Computed values

| crystal | system | functional | remark | result |
|---|---|---|---|---|
| thermal ALD of rhodium on Rh(111) with Rh(N,N'-dimethylacetamidinate)(CO)₂ followed by CH₃CH₂OH | doses: 10 Pa for 2 s then 100 Pa for 10 s, with 5 s purges, Me-amd: N,N'-dimethylacetamidinate | a mean-field microkinetic model on RPBE//rev-vdW-DF2 (worse than guessing on published processes) | this model missed its lab check; the model has no sink for the precursor's carbon, so any that stays limits growth; self-limited growth, with solid C favoured; growth that counts as self-limited may still rise with the dose | net Rh atom uptake per ALD cycle at 200 °C 6.2 atoms/nm²; net Rh atom uptake per ALD cycle at 300 °C 2.6 atoms/nm²; net Rh atom uptake per ALD cycle at 400 °C 3.3 atoms/nm² |
| thermal ALD of RhSi on Si-terminated MnP-type RhSi(011) (axes b < a < c) from [RhCl(PF3)2]2, then SiH4, then H2 | doses: 10 Pa for 2 s then 100 Pa for 10 s then 100 Pa for 10 s, with 5 s purges | a mean-field microkinetic model on RPBE//rev-vdW-DF2 (worse than guessing on published processes) | this model missed its lab check; growth from the precursor alone may be false; some by-products' volatility is assumed; saturation is unsure, as dense layers rebuild the surface; self-limited growth; the amount may depend on the film's assumed reach | net Rh atom uptake per ALD cycle at 400 °C 15 atoms/nm²; net Si atom uptake per ALD cycle at 400 °C 20 atoms/nm² |